DFT results

| Crystal | Space group | Case | Functional | Vacuum work function [eV] |
|---|---|---|---|---|
| SnPd₂Ba₂(112) surface | Immm, #71 | - | r2SCAN+rVV10 | 2.9 |
| HfNi2ZnAl4 | I4/mmm | (101) surface, no spin | r2SCAN meta-GGA | 4.6 |
| AlAuCu₄(001) surface | C2/m, #12 | - | r2SCAN meta-GGA | 4.5 |
| CoMo₄Hf₉(101̄2) surface | P6₃/mmc, #194 | non-spin-polarized | r2SCAN meta-GGA | 3.8 |
| Rh2Pt7 | C2/m | (11-3) surface | r2SCAN+rVV10 | 5.6 |
| Pb₃CdTm₂(151) surface | Cmmm, #65 | - | r2SCAN meta-GGA | 3.7 |
| C14 MgCo2 | P63/mmc | (0001) surface | r2SCAN meta-GGA | 3.4 |
| Cu₈Rh(411) surface | I4/mmm, #139 | - | r2SCAN meta-GGA | 4.7 |
| Ru₂LiSi(331) surface | Fm3̄m, #225 | - | r2SCAN meta-GGA | 3.8 |
| Y₆C₃Te₂(131) surface | C2/m, #12 | - | r2SCAN meta-GGA | 2.9 |
| AlSc₃Si₂(113) surface | Cmcm, #63 | - | r2SCAN meta-GGA | 4.1 |
| GaHf₂(112) surface | I4/mcm, #140 | - | r2SCAN meta-GGA | 3.6 |
| Al₄TiC₄(0001) surface | P3̄m1, #164 | - | r2SCAN meta-GGA | 4.0 |
| Ru2TcGa | Fm-3m | (111) surface | r2SCAN meta-GGA | 4.8 |
| Mn5Ge3 | P63/mcm | (10-12) surface | r2SCAN meta-GGA | 4.3 |
| Hf₃P(001) surface | P4₂/n, #86 | - | r2SCAN meta-GGA | 3.9 |
| TiSm₃Sb₅(112̄0) surface | P6₃/mcm, #193 | - | DFT (PBEsol) | 3.6 |
| NiZn4 | I4/m | (121) surface, no spin | r2SCAN meta-GGA | 4.7 |
| Ag₂RuSc₈(112) surface | C2/m, #12 | - | r2SCAN meta-GGA | 3.6 |
| Pd₆Na₂P(211) surface | Fm3̄m, #225 | - | r2SCAN meta-GGA | 4.1 |
| VFe₂Si(211) surface | Fm3̄m, #225 | - | r2SCAN meta-GGA | 4.1 |
| HfSc(102) surface | Pmma, #51 | - | r2SCAN meta-GGA | 3.6 |
| WYN₂(212) surface | Pnma, #62 | - | r2SCAN meta-GGA | 3.5 |
| Al₈W₃(113) surface | C2/m, #12 | - | r2SCAN meta-GGA | 4.5 |